First-principles data

formula; system; theory; remark; molecular adsorption energy (negative if bound) [eV]
pristine W(110); 1-hexyne adsorbed, 1.13 nm² supercell; rev-vdW-DF2//r²SCAN+rVV10; this method missed its lab check on desorption; -4.61